When RbGdCuSe3 (Cmcm) is calculated with DFT-HSE06, the theoretical band gap is 0.00 eV.

When Co3 La4 O12 Ru1 (P-1) is calculated with DFT-HSE06, the theoretical band gap is 1.72 eV.

We ran DFT-HSE06 on O22 Pr4 Si4 V5 (P-1) (remark: 4f levels left out) and found that its theoretical band gap is 1.31 eV.

We ran DFT-HSE06 on Cl1 Ge1 O4 Pa1 (C2/m) and found that its theoretical band gap is 4.16 eV.

When Ca2Pd5Sn (I4mm) is calculated with DFT-HSE06, the theoretical band gap is 0.00 eV.

We ran DFT-r2SCAN on Mn6 Ta7 (R-3m) and found that its theoretical band gap is 0.00 eV.

When Co1 Cs1 Hf1 S3 (P2_1/m) is calculated with DFT-HSE06, the theoretical band gap is 1.24 eV.

We ran DFT-r2SCAN on Sr2Rh2Cu15 (R-3m) and found that its theoretical band gap is 0.00 eV.

When Ni10 P3 Sn1 (P-3m1) is calculated with DFT-r2SCAN, the theoretical band gap is 0.00 eV.

When Br1 F6 Li1 (C2/m) is calculated with r2SCAN+rVV10, the theoretical band gap is 3.81 eV.

We ran DFT-HSE06 on Bi1 Se5 Y5 (C2/m) and found that its theoretical band gap is 0.00 eV.

We ran DFT-r2SCAN on B2 Nb1 O6 Yb1 (R-3) and found that its theoretical band gap is 0.00 eV.

We ran DFT-HSE06 on Cl4 K1 Rb1 Sr1 (I4mm) and found that its theoretical band gap is 5.88 eV.

We ran DFT-r2SCAN on Ca2 Ir3 Rh1 Sb4 (P-4m2) and found that its theoretical band gap is 0.00 eV.

We ran DFT-HSE06 on Ga1 La3 Te6 (Cmc2_1) and found that its theoretical band gap is 1.53 eV.

When K3CeY2Se6 (C2/m) is calculated with r2SCAN+rVV10, the theoretical band gap is 0.92 eV.